DFT results

At the transition-state theory on r2SCAN+rVV10 level, the reaction [C5H7O2]* + HfCl4 → Cl* + [C5H7O2]HfCl3* at a full inhibitor layer of acetylacetone (enol) (bound by Hacac → C5H7O2* + ½ H2; 3.4 per nm²), less one molecule per cell, on clean (100)-oriented TiN surface (1.78 nm² supercell, gas pressure 10 Pa) (remark: not checked against measurements; from a constrained structure, not a true saddle; in the adsorbed product the ligand only bridges to the surface; the product can fall back, so it assumes a further step that takes 1 s; the top may be a constrained point on the way into the layer; with estimated vibrations) shows a log10(r_net / s⁻¹) per site at 150 °C, competing reactions neglected of 4.1, a log10(r_net / s⁻¹) per site at 250 °C, competing reactions neglected of 1.8 and a log10(r_net / s⁻¹) per site at 350 °C, competing reactions neglected of -0.6.

According to transition-state theory on r2SCAN+rVV10, the reaction O-H* + MoCl5 → O-MoCl4* + HCl at a full inhibitor layer of butanethiol (bound by BuSH + OH* → C4H9S* + H2O; 2.7 per nm²), less one molecule per cell, on a-TiO2 with a surface OH coverage of 4.1 per nm² (1.46 nm² supercell, gas pressure 10 Pa) (remark: not checked against measurements; from a constrained structure, not a true saddle; one patch of a glass that a learned potential made; other bonds change too; the separated products may be too high; the true top may be higher; with estimated vibrations) has a log10(r_net / s⁻¹) per site at 250 °C, competing reactions neglected of -0.7, a log10(r_net / s⁻¹) per site at 400 °C, competing reactions neglected of 0.8 and a log10(r_net / s⁻¹) per site at 550 °C, competing reactions neglected of 0.4.

According to transition-state theory on rev-vdW-DF2//r2SCAN+rVV10, the reaction O-H* + MoCl5 → O-MoCl4* + HCl at a full inhibitor layer of butanethiol (bound by BuSH + OH* → C4H9S* + H2O; 4.1 per nm²), less one molecule per cell, on amorphous WO3 slab with a surface OH density of 4.1 per nm², modeling the native oxide on tungsten (1.46 nm² supercell, gas pressure 10 Pa) (remark: not checked against measurements; a structure isn't fully relaxed; from a constrained structure, not a true saddle; one patch of a glass that a learned potential made; the constraint may raise the top; the true top may be higher; with estimated vibrations) has a log10(r_net / s⁻¹) per site at 250 °C, competing reactions neglected of -7.3, a log10(r_net / s⁻¹) per site at 400 °C, competing reactions neglected of -5.8 and a log10(r_net / s⁻¹) per site at 550 °C, competing reactions neglected of -4.7.

According to transition-state theory on ωB97M-V//r2SCAN+rVV10, the reaction O-[C3H9Si]* + HfCp2Me2 → O-Hf(C5H5)2Me* + [C3H9Si]Me (HfCp2Me2 = bis(cyclopentadienyl)dimethylhafnium) at a full inhibitor layer of (dimethylamino)trimethylsilane (bound by SiMe3(NMe2) + H* → SiC3H9* + C2H7N; 2.5 per nm²), less one molecule per cell, on a-HfO2 with a surface OH coverage of 6.7 per nm² (1.19 nm² supercell, gas pressure 10 Pa) (remark: not checked against measurements; a higher saddle may lie on the way; an unconfirmed saddle; one patch of a glass that a learned potential made; with estimated vibrations) has a log10(r_net / s⁻¹) per site at 150 °C, competing reactions neglected of -28.4, a log10(r_net / s⁻¹) per site at 250 °C, competing reactions neglected of -23.3 and a log10(r_net / s⁻¹) per site at 350 °C, competing reactions neglected of -20.0.

At the transition-state theory on r2SCAN+rVV10 level, the reaction O-H* + BuCHCH2 → O-(BuCHCH2·H)* (BuCHCH2 = 1-hexene) on amorphous Al2O3 with 7.2 OH per nm² (1.11 nm² cell, gas at 10 Pa) (remark: this method missed its lab check on sticking probabilities; one patch of a glass that a learned potential made; the product can fall back, so it assumes a further step that takes 1 s; the slab has a lower form) shows a log10(r_net / s⁻¹) per site at 150 °C, competing reactions neglected of -10.6, a log10(r_net / s⁻¹) per site at 250 °C, competing reactions neglected of -9.0, a log10(r_net / s⁻¹) per site at 350 °C, competing reactions neglected of -8.4 and a log10(r_net / s⁻¹) per site at 450 °C, competing reactions neglected of -9.3.

According to transition-state theory on HSE06-D3(BJ)//r2SCAN+rVV10, the reaction HfCl4 → HfCl3* + Cl* on amorphous InGaZnO4 with 6.9 OH per nm² (1.16 nm² cell, gas at 10 Pa) (remark: r2SCAN+rVV10 missed its lab check on sticking probabilities; a lower path may exist; an unconfirmed saddle; includes a rearrangement of the surface; one patch of a glass that a learned potential made; other bonds change too; the adsorbed molecule has a nearly broken bond; the product can fall back, so it assumes a further step that takes 1 s; the slab has a lower form; with estimated vibrations) has a log10(r_net / s⁻¹) per site at 150 °C, competing reactions neglected of -5.3, a log10(r_net / s⁻¹) per site at 250 °C, competing reactions neglected of -2.1, a log10(r_net / s⁻¹) per site at 350 °C, competing reactions neglected of -1.3 and a log10(r_net / s⁻¹) per site at 450 °C, competing reactions neglected of -1.0.

At the transition-state theory on rev-vdW-DF2//r2SCAN+rVV10 level, the reaction RuO4 → RuO4* (between the inhibitors) at a full inhibitor layer of benzotriazole (bound by benzotriazole → C6H4N3* + ½ H2; 4.7 per nm²) on bare copper(111) (1.48 nm² supercell, gas pressure 10 Pa) (remark: not checked against measurements; from a constrained structure, not a true saddle; the adsorbed precursor is ionized, so this holds only at about one per cell; the inhibitors move aside, over an unknown barrier; the top may be a constrained point on the way into the layer; with estimated vibrations) shows a log10(r_net / s⁻¹) per site at 150 °C, competing reactions neglected of -13.2, a log10(r_net / s⁻¹) per site at 250 °C, competing reactions neglected of -10.6 and a log10(r_net / s⁻¹) per site at 350 °C, competing reactions neglected of -8.7.

According to transition-state theory on rev-vdW-DF2//r2SCAN+rVV10, the reaction MoO2Cl2 → MoOCl2* + O* at a full inhibitor layer of trichloro(propyl)silane (bound by Si(nPr)Cl3 → SiC3H7* + 3 Cl*; 2.0 per nm²) on bare molybdenum(110) (1.54 nm² supercell, gas pressure 10 Pa) (remark: not checked against measurements; its electronic state is in doubt; the inhibitors move aside, over an unknown barrier; the product can fall back, so it assumes a further step that takes 1 s; with estimated vibrations) has a log10(r_net / s⁻¹) per site at 250 °C, competing reactions neglected of -2.2, a log10(r_net / s⁻¹) per site at 400 °C, competing reactions neglected of -4.9 and a log10(r_net / s⁻¹) per site at 550 °C, competing reactions neglected of -6.6.

At the transition-state theory on r2SCAN+rVV10 level, the reaction O-H* + TaCl5 → O-TaCl4* + HCl at a full inhibitor layer of (dimethylamino)trimethylsilane (bound by SiMe3(NMe2) + H* → SiC3H9* + C2H7N; 2.8 per nm²) on a-SiO2 with a surface OH coverage of 4.1 per nm² (1.45 nm² supercell, gas pressure 10 Pa) (remark: not checked against measurements; one patch of a glass that a learned potential made; the slab has a lower form; with estimated vibrations) shows a log10(r_net / s⁻¹) per site at 250 °C, competing reactions neglected of -14.1, a log10(r_net / s⁻¹) per site at 400 °C, competing reactions neglected of -10.7 and a log10(r_net / s⁻¹) per site at 550 °C, competing reactions neglected of -8.4.

At the transition-state theory on HSE06-D3(BJ)//r2SCAN+rVV10 level, the reaction O-H* + Ru(tmm)(CO)3 → O-Ru(CO)3(tmm·H)* (Ru(tmm)(CO)3 = tricarbonyl(trimethylenemethane)ruthenium) at a full inhibitor layer of acetylacetone (enol) (bound by Hacac + OH* → C5H7O2* + H2O; 2.8 per nm²), less one molecule per cell, on native cobalt oxide, modelled as wurtzite CoO(0001) with 5.7 bridging OH/nm² (1.40 nm² supercell, gas pressure 10 Pa) (remark: not checked against measurements; from a constrained structure, not a true saddle; other bonds change too; the true top may be higher; with estimated vibrations) shows a log10(r_net / s⁻¹) per site at 150 °C, competing reactions neglected of -14.9, a log10(r_net / s⁻¹) per site at 250 °C, competing reactions neglected of -12.2 and a log10(r_net / s⁻¹) per site at 350 °C, competing reactions neglected of -10.6.

According to transition-state theory on ωB97M-V//r2SCAN+rVV10, the reaction Ge-H* + Si2H6 → Ge-SiH3* + SiH4 on Si0.5Ge0.5(100)-(2×1) slab with one H adsorbed on each atom of the surface dimers (1.22 nm² supercell, gas pressure 10 Pa) (remark: r2SCAN+rVV10 missed its lab check on sticking probabilities; one random arrangement of the alloy; with estimated vibrations) has a log10(r_net / s⁻¹) per site at 150 °C, competing reactions neglected of -23.8, a log10(r_net / s⁻¹) per site at 250 °C, competing reactions neglected of -19.1, a log10(r_net / s⁻¹) per site at 350 °C, competing reactions neglected of -15.8 and a log10(r_net / s⁻¹) per site at 450 °C, competing reactions neglected of -13.4.

At the transition-state theory on optB88-vdW//r2SCAN+rVV10 level, the reaction [C6H6N]* + MoCl5 → Cl* + [C6H6N]MoCl4 at a full inhibitor layer of aniline (bound by aniline + OH* → C6H6N* + H2O; 2.3 per nm²), less one molecule per cell, on hydroxylated monoclinic ZrO2(-111), with 4.5 bridging OH per nm² (1.33 nm² cell, gas at 10 Pa) (remark: not checked against measurements; in the adsorbed product the ligand only bridges to the surface; its electronic state is in doubt; no saddle was found; other bonds change too; the products lie above the transition state; with estimated vibrations) shows a log10(r_net / s⁻¹) per site at 250 °C, competing reactions neglected of 0.6, a log10(r_net / s⁻¹) per site at 400 °C, competing reactions neglected of 4.0 and a log10(r_net / s⁻¹) per site at 550 °C, competing reactions neglected of 4.0.

According to transition-state theory on rev-vdW-DF2//r2SCAN+rVV10, the reaction Ru(tmm)(CO)3 → C7H5O3Ru* + H* (by C-H scission; Ru(tmm)(CO)3 = tricarbonyl(trimethylenemethane)ruthenium) at a full inhibitor layer of acetylacetone (enol) (bound by Hacac → C5H7O2* + ½ H2; 2.7 per nm²), less one molecule per cell, on bare cobalt(0001) (1.47 nm² supercell, gas pressure 10 Pa) (remark: not checked against measurements; an unconfirmed saddle; assumes that the H is carried off; no path to this product was searched; the inhibitors move aside, over an unknown barrier; with estimated vibrations) has a log10(r_net / s⁻¹) per site at 150 °C, competing reactions neglected of 4.0, a log10(r_net / s⁻¹) per site at 250 °C, competing reactions neglected of 4.2 and a log10(r_net / s⁻¹) per site at 350 °C, competing reactions neglected of 4.1.

At the transition-state theory on r2SCAN+rVV10 level, the reaction N-H* + SiMe2(NMe2)2 → N-SiMe2(NMe2)* + HNMe2 (SiMe2(NMe2)2 = bis(dimethylamino)dimethylsilane) on amorphous Si3N4 with 4.3 NH2 and 4.3 NH per nm² (1.16 nm² cell, gas at 10 Pa) (remark: this method missed its lab check on sticking probabilities; its edge-sharing tetrahedra may be unusually reactive; one patch of a glass that a learned potential made; the slab has a lower form) shows a log10(r_net / s⁻¹) per site at 150 °C, competing reactions neglected of -11.9, a log10(r_net / s⁻¹) per site at 250 °C, competing reactions neglected of -10.2, a log10(r_net / s⁻¹) per site at 350 °C, competing reactions neglected of -9.0 and a log10(r_net / s⁻¹) per site at 450 °C, competing reactions neglected of -8.1.

At the transition-state theory on r2SCAN+rVV10 level, the reaction [C4H11O3Si]H* + HfCl4 → [C4H11O3Si]HfCl3* + HCl at a full inhibitor layer of butyltrihydroxysilane (bound by Si(nBu)(OH)3 → SiC4H11O3* + ½ H2; 5.4 per nm²) on bare tungsten(110) (1.48 nm² supercell, gas pressure 10 Pa) (remark: not checked against measurements; a product has no bond to the surface, and might desorb; from a constrained structure, not a true saddle; the separated products may be too high; with estimated vibrations) shows a log10(r_net / s⁻¹) per site at 150 °C, competing reactions neglected of -19.9, a log10(r_net / s⁻¹) per site at 250 °C, competing reactions neglected of -16.4 and a log10(r_net / s⁻¹) per site at 350 °C, competing reactions neglected of -13.9.

At the transition-state theory on ωB97M-V//r2SCAN+rVV10 level, the reaction N-H* + HfCp(OMe)3 → N-Hf(OMe)3* + CpH (HfCp(OMe)3 = (cyclopentadienyl)trimethoxohafnium) on AlN(0001), with NH2 on three in four of the top Al atoms and NH3 on the rest (1.00 nm² cell, gas at 10 Pa) (remark: r2SCAN+rVV10 missed its lab check on sticking probabilities; a lower path may exist; the polar slab has an unscreened field; with estimated vibrations) shows a log10(r_net / s⁻¹) per site at 150 °C, competing reactions neglected of -19.4, a log10(r_net / s⁻¹) per site at 250 °C, competing reactions neglected of -16.7, a log10(r_net / s⁻¹) per site at 350 °C, competing reactions neglected of -14.9 and a log10(r_net / s⁻¹) per site at 450 °C, competing reactions neglected of -13.6.